Computed values

* Ge$_3$Se$_4$ (space group C2/m), under biaxial strain of +1.6% in the (010) plane: PBEsol density of states within about 0.2 eV of the Fermi level 0.336 states/eV per atom, energy relative to the unstrained cell 2.912 meV/atom, mean in-plane stress, positive in tension 1.493 GPa